Simulation summary

Calculations on hexagonal phosphorus pentasulfide (P4S10) (P63mc) with r2SCAN+rVV10 yield a net magnetic moment μ of 0.0 μB per atom.